{"formula": "gaseous GaMe2(SiH3)⁻", "case": "doublet, anion of: dimethyl(silyl)gallium", "xc": "ωB97X-D3(BJ)", "centre-to-ligand Ga–C distance [Å]": 2.032, "interatomic distance d(Ga-Si) [Å]": 2.435, "angle C-Ga-C [degrees]": 110, "C-Ga-Si bond angle [degrees]": 111}
{"formula": "Ta_Mo in free-standing monolayer 2H-MoS2", "xc": "HSE06", "remark": "such values missed their lab check", "(+/0) donor level above the valence band [eV]": -0.17, "(+/0) donor level below the conduction band [eV]": 2.40, "ε(+1/0) vs. vacuum [eV]": -6.55, "(0/−) acceptor level above the valence band [eV]": 0.68, "(0/−) acceptor level below the conduction band [eV]": 1.55, "ε(0/-1) vs. vacuum [eV]": -5.70}
{"formula": "SiH2Cl2 adsorbed on bare Si0.5Ge0.5(100), with buckled dimers (p(2×2))", "case": "coverage 0.82 per nm², reacted: split into SiH2Cl (on Ge) and Cl (on Si), 1 Si-Cl bond opened", "xc": "rev-vdW-DF2//r²SCAN+rVV10", "remark": "the same calculation in r2SCAN+rVV10 missed its lab check; one random arrangement of the alloy; other products may be lower", "reactive adsorption energy from the gas (negative if exothermic) [eV]": -1.75}
{"formula": "α-Al2O3", "sg": "R-3c", "case": "interstitial Zn, charge +2, no free-carrier scattering, 1e20 defects/cm³, averaged over directions", "xc": "PBEsol (partly with r²SCAN force constants) + T-matrix and Boltzmann transport", "remark": "the same calculation in r2SCAN missed its lab check on dopants that give free carriers; the defect's scattering is probably a little low", "300 K lattice thermal conductivity with phonon MFPs boundary-limited to 20 nm [W m-1 K-1]": 10.0, "300 K lattice thermal conductivity with phonon MFPs boundary-limited to 100 nm [W m-1 K-1]": 15.5, "300 K lattice thermal conductivity with phonon MFPs boundary-limited to 1000 nm [W m-1 K-1]": 22.5}
{"formula": "gas-phase dissociative ionization e⁻ + MoCp2Cl2 → MoCp2Cl + Cl⁺ + 2 e⁻", "xc": "B2GP-PLYP-D3(BJ)//ωB97X-D3(BJ)", "remark": "not checked against measurements", "thermochemical reaction threshold ΔE(0 K) [eV]": 15.96}
{"formula": "L10 AuCu", "sg": "#123", "xc": "r2SCAN", "remark": "not checked against measurements; the lattice has imaginary phonons at 295 K in one or more functionals", "ρ₀λ product along a (constant mean free path approximation) [×10⁻¹⁶ Ω m²]": 7.57, "c-axis ρ₀λ figure of merit in the constant-mean-free-path approximation [×10⁻¹⁶ Ω m²]": 8.88, "orientation-averaged ρ₀λ figure of merit in the constant-mean-free-path approximation [×10⁻¹⁶ Ω m²]": 7.96}
{"formula": "unsupported w-AlN(0001) film (P6_3mc, 6 cation layers)", "case": "2×2 cell, with 1 × (N³⁻ added on the positive face and N³⁻ taken off on the negative face) per 33 Å² cell", "xc": "r²SCAN+rVV10", "remark": "not checked against measurements; unsure, as the film's gap is nearly or fully closed in r2SCAN+rVV10; rough", "energy of an S = 1 state with respect to the S = 0 state [eV]": 0.8}
{"formula": "amorphous indium gallium zinc oxide with an atomic ratio of In:Ga:Zn = 1:3:2", "case": "11 O atoms (those within 4 Å of the defect) at an O vacancy (charge +2; the missing O was bonded to 1 In and 2 Ga; nearest metals Ga at 2.3 Å, In at 2.3 Å, Ga at 2.8 Å, Ga at 3.2 Å and Ga at 3.2 Å)", "xc": "r2SCAN", "remark": "not checked against measurements; a learned potential made the glass; without the cell's charged background, about 0.2 eV higher per unit of positive charge", "mean O 1s binding energy shift in the initial-state approximation, relative to the same atoms without the defect [eV]": 0.12}